DFT results

LAK on r²SCAN geometries predicts that AlP (space group F-43m) doped with 3.8×10²⁰ cm⁻³ Sn occupying 1.56% of the Al sublattice (neutral dopants in a periodic supercell, undoped r2SCAN lattice parameters, without SOC) (remark: the same calculation in HSE06 missed its lab check) has a theoretical change in the band gap on doping (between the host-like band edges) of -0.015 eV.
LAK on r²SCAN geometries gives O-substituted AlP (F-43m, P-site dopant fraction 6.25%, dopant concentration 1.5×10²¹ cm⁻³) (without spin-orbit coupling, r2SCAN cell size and shape kept as before doping, periodically spaced neutral dopants, local point group 3m) (remark: not checked against measurements; other states lie between the host-like edges) a theoretical change in the band gap on doping (between the host-like band edges) of 0.073 eV.
r²SCAN on r²SCAN+rVV10 geometries gives V-doped 2H-MoTe2 (P63/mmc) with 3.12% of Mo sites substituted (4.1×10²⁰ cm⁻³) (non-SOC calculation, bulk layered phase, ordered array of charge-neutral dopants, undoped lattice constants from r2SCAN+rVV10) (remark: the same calculation in HSE06 missed its lab check) a theoretical change in the band gap on doping (between the host-like band edges) of -0.029 eV.
r2SCAN predicts that rutile GeO2 (P42/mnm) with H on 1.04% of the O sites (7.5×10²⁰ cm⁻³) (periodic array of neutral dopants, at the undoped r2SCAN lattice, no spin-orbit coupling) (remark: the same calculation in HSE06 missed its lab check) has a theoretical change in the band gap on doping (between the host-like band edges) of 0.130 eV.
TASK on r²SCAN geometries gives ZnSe (space group F-43m) doped with 3.4×10²⁰ cm⁻³ P occupying 1.56% of the Se sublattice (neutral dopants in a periodic supercell, undoped r2SCAN lattice parameters, without SOC) (remark: the same calculation in HSE06 missed its lab check) a theoretical change in the band gap on doping (between the host-like band edges) of -0.066 eV.
LAK on r²SCAN geometries predicts that AlP (F-43m) with S on 3.12% of the P sites (7.6×10²⁰ cm⁻³) (periodic array of neutral dopants, at the undoped r2SCAN lattice, no spin-orbit coupling) (remark: the same calculation in HSE06 missed its lab check) has a theoretical change in the band gap on doping (between the host-like band edges) of 0.018 eV.
HSE06 on r²SCAN+rVV10 geometries predicts that 2H-MoSe2 (P63/mmc) with 6.25% of the Se atoms replaced by Te (2.0×10²¹ cm⁻³) (non-SOC calculation, bulk layered phase, ordered array of charge-neutral dopants, undoped lattice constants from r2SCAN+rVV10) (remark: this method missed its lab check) has a theoretical change in the band gap on doping (between the host-like band edges) of -0.065 eV.
LAK on r²SCAN geometries predicts that hexagonal InN (P63mc) in which Sn substitutes for 2.78% of the In (dopant concentration 8.9×10²⁰ cm⁻³) (neutral dopants in a periodic supercell, undoped r2SCAN lattice parameters, without SOC) (remark: the same calculation in HSE06 missed its lab check) has a theoretical change in the band gap on doping (between the host-like band edges) of -0.046 eV.
LAK on r²SCAN geometries predicts that InP (F-43m) with Ca on 1.56% of the In sites (3.1×10²⁰ cm⁻³) (periodic array of neutral dopants, at the undoped r2SCAN+rVV10 lattice, no spin-orbit coupling) (remark: the same calculation in HSE06 missed its lab check) has a theoretical change in the band gap on doping (between the host-like band edges) of 0.016 eV.
TASK on r²SCAN+rVV10 geometries gives F-doped 2H-MoTe2 (P63/mmc) with 1% of Te sites substituted (2.6×10²⁰ cm⁻³) (bulk layered crystal, periodic neutral dopants, undoped r2SCAN+rVV10 lattice, site symmetry m, no SOC) (remark: not checked against measurements; another form is close in energy, and other methods may prefer it; other states lie between the host-like edges) a theoretical change in the band gap on doping (between the host-like band edges) of 0.002 eV.
HSE06 on r²SCAN+rVV10 geometries predicts that 2H-MoSe2 (P63/mmc) with 6.25% of the Se atoms replaced by Sb (2.0×10²¹ cm⁻³) (non-SOC calculation, bulk layered phase, ordered array of charge-neutral dopants, undoped lattice constants from r2SCAN+rVV10) (remark: this method missed its lab check) has a theoretical change in the band gap on doping (between the host-like band edges) of -0.152 eV.
TASK on r²SCAN geometries gives InAs (space group F-43m) doped with 5.6×10²⁰ cm⁻³ Al occupying 3.12% of the In sublattice (neutral dopant repeated periodically, cell clamped at the dopant-free r2SCAN+rVV10 lattice, SO coupling ignored) (remark: the same calculation in HSE06 missed its lab check) a theoretical change in the band gap on doping (between the host-like band edges) of 0.043 eV.
r2SCAN predicts that cubic SrTiO3 (Pm-3m) doped with Si on 6.25% of the Ti sites (1.0×10²¹ cm⁻³) (neutral dopants in a periodic supercell, undoped r2SCAN lattice parameters, without SOC) (remark: the same calculation in HSE06 missed its lab check) has a theoretical change in the band gap on doping (between the host-like band edges) of -0.030 eV.
HSE06 on r²SCAN geometries gives β-Ga2O3 (C2/m) with Se on 4.17% of the Ga sites (1.6×10²¹ cm⁻³) (periodic array of neutral dopants, site beside 4 O, at the undoped r2SCAN lattice, site symmetry m, no spin-orbit coupling) (remark: not checked against measurements; another form is close in energy, and other methods may prefer it; other states lie between the host-like edges) a theoretical change in the band gap on doping (between the host-like band edges) of 0.259 eV and a theoretical gap between the doped cell's filled and empty bands (at the sampled k-points) of 2.195 eV.
LAK on r²SCAN geometries gives BAs (space group F-43m) doped with 5.7×10²⁰ cm⁻³ Se occupying 1.56% of the As sublattice (neutral dopants in a periodic supercell, undoped r2SCAN lattice parameters, without SOC) (remark: the same calculation in HSE06 missed its lab check) a theoretical change in the band gap on doping (between the host-like band edges) of -0.030 eV.
r2SCAN gives cubic BN (F-43m) doped with C on 6.25% of the N sites (5.3×10²¹ cm⁻³) (neutral dopants in a periodic supercell, undoped r2SCAN lattice parameters, without SOC) (remark: the same calculation in HSE06 missed its lab check) a theoretical change in the band gap on doping (between the host-like band edges) of -0.334 eV.
TASK on r²SCAN geometries gives α-Ga2O3 (R-3c) doped with Si on 6.25% of the Ga sites (2.6×10²¹ cm⁻³) (neutral dopants in a periodic supercell, undoped r2SCAN lattice parameters, without SOC) (remark: the same calculation in HSE06 missed its lab check) a theoretical change in the band gap on doping (between the host-like band edges) of -0.161 eV.
LAK on r²SCAN+rVV10 geometries gives W-doped 2H-MoTe2 (P63/mmc) with 4.17% of Mo sites substituted (5.4×10²⁰ cm⁻³) (non-SOC calculation, bulk layered phase, ordered array of charge-neutral dopants, undoped lattice constants from r2SCAN+rVV10) (remark: the same calculation in HSE06 missed its lab check) a theoretical change in the band gap on doping (between the host-like band edges) of 0.005 eV.
TASK on r²SCAN geometries gives Si-substituted AlP (F-43m, Al-site dopant fraction 6.25%, dopant concentration 1.5×10²¹ cm⁻³) (neutral dopants in a periodic supercell, undoped r2SCAN lattice parameters, without SOC) (remark: the same calculation in HSE06 missed its lab check) a theoretical change in the band gap on doping (between the host-like band edges) of -0.104 eV.
LAK on r²SCAN geometries predicts that SnO2 (P42/mnm) doped on the O site at an atomic ratio Se/(Se+O) of 3.12% (1.7×10²¹ cm⁻³) (supercell with periodic neutral dopants, lattice constants from r2SCAN for the undoped host, m site, no spin-orbit) (remark: the same calculation in HSE06 missed its lab check; another form is close in energy, and other methods may prefer it; other states lie between the host-like edges) has a theoretical change in the band gap on doping (between the host-like band edges) of 0.325 eV.
LAK on r²SCAN geometries predicts that InSb (space group F-43m) doped with 9.0×10²⁰ cm⁻³ Te occupying 6.25% of the Sb sublattice (neutral dopant repeated periodically, cell clamped at the dopant-free r2SCAN+rVV10 lattice, SO coupling ignored) (remark: the same calculation in HSE06 missed its lab check) has a theoretical change in the band gap on doping (between the host-like band edges) of -0.013 eV.
HSE06 on r²SCAN geometries gives AlSb (space group F-43m) doped with 5.4×10²⁰ cm⁻³ Cd occupying 3.12% of the Al sublattice (neutral dopant repeated periodically, cell clamped at the dopant-free r2SCAN+rVV10 lattice, SO coupling ignored) (remark: this method missed its lab check) a theoretical change in the band gap on doping (between the host-like band edges) of -0.076 eV.
TASK on r²SCAN geometries predicts that InSb (space group F-43m) doped with 4.5×10²⁰ cm⁻³ B occupying 3.12% of the In sublattice (neutral dopant repeated periodically, cell clamped at the dopant-free r2SCAN+rVV10 lattice, SO coupling ignored) (remark: the same calculation in HSE06 missed its lab check) has a theoretical change in the band gap on doping (between the host-like band edges) of -0.179 eV.
LAK on r²SCAN geometries gives hexagonal SiC (4H, P6₃mc) with 1.3×10²¹ Be atoms/cm³ occupying 2.78% of the Si positions (neutral dopant in a periodic supercell, hexagonal site with 4 C neighbors, undoped r2SCAN lattice parameters, 3m site symmetry, without SOC) (remark: the same calculation in HSE06 missed its lab check; another form is close in energy, and other methods may prefer it) a theoretical change in the band gap on doping (between the host-like band edges) of -0.178 eV.